{"formula": "Li3Ni4O8", "sg": "C2/m, no. 12", "xc": "r2SCAN+U", "E_form [eV/atom]": -1.4}
{"formula": "SrAgP", "sg": "I4_1md, no. 109", "xc": "r2SCAN", "E_form [eV/atom]": -0.8}
{"formula": "ThMnCuSi2", "sg": "P4_2/mmc, no. 131", "xc": "PBE", "E_form [eV/atom]": -0.6}
{"formula": "NaMgAlF6", "sg": "Cm", "xc": "r2SCAN", "E_form [eV/atom]": -3.7}
{"formula": "HfTi2Al", "sg": "Cmcm", "xc": "r2SCAN", "E_form [eV/atom]": -0.3}
{"formula": "Li3NiCoO5", "sg": "P-1, no. 2", "xc": "r2SCAN+U", "E_form [eV/atom]": -1.6}
{"formula": "TlCuThTeSe2", "sg": "Cmcm, no. 63", "xc": "HSE06", "E_form [eV/atom]": -1.1}
{"formula": "RbLiSe", "sg": "P4/nmm, no. 129", "xc": "r2SCAN", "E_form [eV/atom]": -1.4}
{"formula": "La2SnO2S3", "sg": "Cmc2_1, no. 36", "xc": "r2SCAN", "E_form [eV/atom]": -2.4}
{"formula": "KFeAlH6", "sg": "F-43m, no. 216", "xc": "PBE", "E_form [eV/atom]": 0.1}
{"formula": "MnO2", "sg": "Pmmn, no. 59", "xc": "PBE", "E_form [eV/atom]": -1.6, "experimental value": "MnO2 (pyrolusite, P42/mnm): formation enthalpy -520 kJ/mol (298 K)"}
{"formula": "Rb2Te", "sg": "P6_222, no. 180", "xc": "r2SCAN+rVV10", "E_form [eV/atom]": -1.1}